Formula  Case  Theory  Result
ordered SiSe₀.₂₅S₁.₇₅  nanosheet  PBE  ⟨dNN⟩ 2.159 Å; out-of-plane distance between the outermost atoms 3.234 Å; unit-cell parameter a 6.030 Å; b lattice parameter 8.096 Å; mean S–neighbor distance (2 nearest neighbors) 2.154 Å; mean Se–neighbor distance (2 nearest neighbors) 2.291 Å
low quartz (silicon(IV) oxide)  (0001) surface plane, 9.2 Å thin film  PBE  ⟨dNN⟩ 1.608 Å; slab thickness between the outermost nuclei 8.460 Å; min. internuclear distance 1.533 Å